r2SCAN predicts that Ge3Se5O (space group P1) has a mixing energy relative to GeO2 and GeSe2 in the P3121 structure of 52.26 meV atom⁻¹.

r2SCAN gives GeSeO (space group P31) a mixing energy relative to GeO2 and GeSe2 in the P3121 structure of 85.99 meV atom⁻¹.

AM05 predicts that Ge3Se2O4 (space group P1) (remark: doubtful: it includes the strain energy of another functional's geometry) has a mixing energy relative to GeO2 and GeSe2 in the P3121 structure of 68.73 meV atom⁻¹.